Simulation summary

zinc-blende BeTe, substitutional Ge impurity at the Te site, 1 in 27 / TASK / total spin magnetic moment of the cell: 2 μB / highest spin moment of any atom: 0.280 μB
trigonal Bi2SrO6 (space group P-31m), substitutional Co impurity at the Bi site, 1 in 6 / LDA / total spin magnetic moment of the cell: 2 μB / highest spin moment of any atom: 1.177 μB
Pb2AlTaO6 (space group Fm-3m), Ti substituting for Al, 1 in 4 / r²SCAN (remark: doubtful: the run may have ended in a false, metastable or unconverged electronic or spin state) / total spin magnetic moment of the cell: 0.931 μB / highest spin moment of any atom: 0.486 μB
monoclinic Zn5Cd5S8Se2 (space group Cm), substitutional Bi impurity at the Se site (site 2 of 2), 1 in 4 / HSE (remark: doubtful) / total spin magnetic moment of the cell: 0.000 μB / highest spin moment of any atom: 0.000 μB
Al4NP2As (space group Cm), neutral P vacancy (site 2 of 2), 32-atom cell / GGA-PBEsol (remark: doubtful: the moment doesn't fit the electron count, so bands are partly filled on this k-mesh) / total spin magnetic moment of the cell: 0.779 μB / highest spin moment of any atom: 0.070 μB
In4GaAl3N8 (space group Cm), neutral In vacancy (site 4 of 4), 32-atom cell / GGA-PBEsol (remark: doubtful: the moment doesn't fit the electron count, so bands are partly filled on this k-mesh) / total spin magnetic moment of the cell: 2.863 μB / highest spin moment of any atom: 0.562 μB
fergusonite TaLuO4 (space group C2/c), substitutional Co impurity at the Ta site, 1 in 4 / GGA-PBEsol / total spin magnetic moment of the cell: 2 μB / highest spin moment of any atom: 1.112 μB
delafossite GaCuO2, substitutional Mo impurity at the Cu site, 14.3% Mo / OFR2 / total spin magnetic moment of the cell: 4.969 μB / highest spin moment of any atom: 3.245 μB